First-principles data

L12 Mn3Ge [Pm-3m], -1% biaxial strain in the (001) plane / HSEsol / net magnetic moment 3.14 μB per atom [measured: unstrained Mn3Ge (D0_22, I4/mmm): saturation moment per atom = 0.23 μB (298 K, composition Mn3.4Ge)]
BaSnO2 [Pmmn] / GGA-PBEsol / volume 23.7 Å³ per atom
Cs2SeSO5 [P1, No. 1] / GGA-PBEsol / static dielectric constant 6.4
KVBr5Cl [Imm2, No. 44] / HSE / computed band gap 1.46 eV
Mo2TiS5Se [Cm] / r²SCAN (remark: doubtful: it includes the strain energy of another functional's geometry) / formation energy -1.00 eV per atom
AlB3P2As2 [P3m1, No. 156] / DFT-LDA / formation energy -0.11 eV per atom
Cs2Al2P2S [C2/m], +1% biaxial strain in the (001) plane / HSE12s+SOC / volume 28.3 Å³ per atom
YScNb2Ge2 [P4mm] / r²SCAN / lattice constant a 3.978 Å / lattice constant c 7.644 Å / density 6.383 g/cm³ / mean distance to the nearest neighbour 2.823 Å
MgLa2SiO6 [C2/m, No. 12] / GGA-PBEsol / transverse speed of sound in a polycrystal 2.849 km/s / elastic Debye temperature 430.4 K
AgCu2Sn [P4mm, No. 99] / SCAN (remark: doubtful: it includes the strain energy of another functional's geometry) / formation energy 0.13 eV per atom
ordered Hf0.75Zr0.25O2 [P1, No. 1] / GGA-PBEsol / volume 11.1 Å³ per atom
ordered BaSe0.25S0.5Te0.25 [Pmmm, No. 47], uniaxially strained by +0.5% along [001] / r²SCAN (remark: without LO-TO splitting) / highest zone-center phonon frequency 195 cm⁻¹